First-principles data

O vacancy in amorphous In–Ga–Zn–O with a cation ratio In:Ga:Zn of 1:1:2, 162-atom sample no. 4 by HSE06 (relaxed in HSE06) (remark: a learned potential made the glass; not checked against measurements; the RPA puts such levels lower in energy) => +2/0 transition level depth below the conduction band edge, from the global-minimum site of each charge state 0.16 eV
N on O's site in amorphous In-Ga-Zn oxide (In:Ga:Zn = 3:2:1), at an O site originally bonded to Ga at 1.85 Å, Ga at 1.97 Å, In at 2.25 Å, In at 2.63 Å by HSE06 hybrid DFT (remark: a learned potential made the glass; not checked against measurements, and a related check on crystals missed; the RPA puts such levels lower in energy; one site in one model; includes a lasting rearrangement of the glass) => (-1/+1) defect level below the bottom of the conduction band 1.28 eV
interstitial O in amorphous In-Ga-Zn oxide (In:Ga:Zn = 1:3:2), at a site where it rests at charge 0 as a peroxide ion, with O bonded to Ga at 1.87 Å, Zn at 2.03 Å, and O bonded to Zn at 2.13 Å, In at 2.20 Å by HISS (remark: a learned potential made the glass; not checked against measurements, and a related check on crystals missed; a single hole may be bound too weakly; one site in one model) => (-2/-1) defect level below the bottom of the conduction band 1.90 eV, (-2/-1) defect level above the top of the valence band 1.86 eV
+2 charge state of the peroxide created when holes self-trap in amorphous In2O3, on atoms within a few Å of an O site at the top of the valence band, originally bonded to In at 2.05 Å, In at 2.07 Å, In at 2.08 Å by HISS (remark: a learned potential made the glass; not checked against measurements, and a related check on crystals missed; one site in one model; includes a lasting rearrangement of the glass) => (0/+2) defect level below the bottom of the conduction band 1.63 eV, (0/+2) defect level above the top of the valence band 1.37 eV
H_i in a-InGaZnO4 (quench rate 3 K/ps), 168-atom sample no. 3 by r2SCAN meta-GGA (remark: a learned potential made the glass; not checked against measurements; the RPA puts such levels lower in energy) => (+1/-1) transition level below the conduction band minimum (most stable site for each charge state, hydride only for charge -1) -1.07 eV
interstitial O2 molecule in amorphous In-Ga-Zn oxide (In:Ga:Zn = 1:2:1), at a site beside a void where it rests at charge 0 as a triplet O2 molecule, with O bonded to no metal, and O bonded to no metal by r2SCAN meta-GGA (remark: a learned potential made the glass; not checked against measurements, and a related check on crystals missed; one site in one model; in a larger cell the conduction band may take its electrons) => (-2/0) defect level below the bottom of the conduction band 0.26 eV, (-2/-1) defect level below the bottom of the conduction band 0.00 eV
nitrogen substituting for oxygen in amorphous indium gallium zinc oxide (In:Ga:Zn = 1:1:4), at an O site originally bonded to Ga at 1.82 Å, Zn at 1.90 Å, Zn at 1.94 Å by HSE06 (relaxed in HSE06) (remark: a learned potential made the glass; not checked against measurements, and a related check on crystals missed; one site in one model) => (0/+1) defect level below the bottom of the conduction band 0.91 eV, (-1/0) defect level below the bottom of the conduction band 0.55 eV, (-1/+1) defect level above the top of the valence band 1.71 eV, (0/+1) defect level above the top of the valence band 1.53 eV, (-1/0) defect level above the top of the valence band 1.88 eV
O at an interstitial site in amorphous In-Ga oxide (In:Ga = 2:1 at. ratio), at a site where it rests at charge 0 as a peroxide ion, with O bonded to In at 2.14 Å, In at 2.15 Å, and O bonded to In at 2.27 Å, In at 2.28 Å, In at 2.63 Å by HISS (remark: a learned potential made the glass; not checked against measurements, and a related check on crystals missed; a single hole may be bound too weakly; one site in one model; includes a lasting rearrangement of the glass; a lower form of another sort isn't counted) => (-1/0) defect level below the bottom of the conduction band -0.03 eV, (-1/0) defect level above the top of the valence band 3.29 eV
single H trapped at an O vacancy in amorphous Ga–Zn–O with an Ga:Zn cation ratio of 2:1, mean over sites by DD-PBE0 (remark: a learned potential made the glass; not checked against measurements; some of its traps are shallow in r2SCAN, and may ionise in a larger cell) => (-1/+1) defect level below the bottom of the conduction band 0.30 eV, thermodynamic transition level ε(+1/-1) measured downwards from the CBM, after any downhill hop in each charge state 0.26 eV
single H trapped at an O vacancy in amorphous Ga–Zn–O with an Ga:Zn cation ratio of 1:5, mean over 6 sites with 1 Ga + 3 Zn around the site by HSE06 hybrid DFT (remark: a learned potential made the glass; not checked against measurements; the RPA puts such levels lower in energy; some of its traps are shallow in r2SCAN, and may ionise in a larger cell) => (-1/+1) defect level below the bottom of the conduction band -0.56 eV, thermodynamic transition level ε(+1/-1) measured downwards from the CBM, after any downhill hop in each charge state -0.61 eV
interstitial H in amorphous In-Ga-Zn oxide (In:Ga:Zn = 4:2:3), mean over samples by r2SCAN meta-GGA (remark: a learned potential made the glass; not checked against measurements; the RPA puts such levels lower in energy; some of its traps are shallow in r2SCAN, and may ionise in a larger cell) => +1/-1 transition level depth below the conduction band edge, from the global-minimum site of each charge state -0.96 eV
interstitial O2 molecule in amorphous In-Ga-Zn oxide (In:Ga:Zn = 3:1:2), mean over sites beside voids by r2SCAN meta-GGA (remark: a learned potential made the glass; not checked against measurements, and a related check on crystals missed) => (-2/0) defect level below the bottom of the conduction band 0.26 eV, (-1/0) defect level below the bottom of the conduction band 0.32 eV, (-2/-1) defect level below the bottom of the conduction band 0.15 eV